First-principles data

Mg$_{2}$Zn$_{3}$S$_{3}$Te$_{2}$ (R3m) | HSE06 hybrid DFT | theoretical minimum direct band gap: 1.561 eV